Fe1 Pd4 Ru3 Sc8 (I4/mmm) was studied in TM (remark: doubtful: it includes the strain energy of another functional's geometry), where its energy of mixing ΔE_mix (reference states: Sc₂RuPd and Sc₂FePd, both in space group P4/mmm) equals 3.071 meV atom⁻¹.